Calculated properties

hybrid DFT (HSE06) predicts that a defect pair of an interstitial H atom and W on the Hf site in HfZrO<sub>4</sub> (HZO) in No. 7 (spin-polarized, total moment 1 μB at charge state -2 and 0 μB at charge state -3, not the lowest-energy structure but a metastable one at charge state -3) (remark: the host also self-traps holes; such energies were too low in their lab check) has a vertical emission energy if radiative (hole capture at charge -3) of 4.50 eV.

DFT (r2SCAN) gives a defect pair of Lu on the Hf site and Lu on the Hf site in monoclinic hafnium oxide (net spin moment: 1 μB for charge +1, 0 μB for charge 0) (remark: one charge would lose its carrier to a band; such energies were too low in their lab check) a vertical emission energy if radiative (electron capture at charge +1) of 3.83 eV.